Simulation summary

crystal & case & method & remark & initial-state O 1s binding-energy shift (relative to its element's mean in the defect-free film) [eV] & initial-state O 1s binding-energy shift (relative to the same atom without the defect) [eV] \\
\hline
non-crystalline InGaZnO₄ formed by cooling at 270 kelvin per picosecond & O atom (bonded to 3 In and 1 Zn; 2.89 Å from the defect) at an O vacancy holding one H (charge +1; as H on metal; the missing O was bonded to 2 In and 2 Zn; nearest metals In at 1.9 Å, In at 2.4 Å, Zn at 2.8 Å, Zn at 2.8 Å and Zn at 3.0 Å) & r2SCAN meta-GGA & not checked against measurements; a learned potential made the glass; without the cell's charged background, about 0.2 eV higher per unit of positive charge; with the core hole its sign may differ & 0.06 & 0.11 \\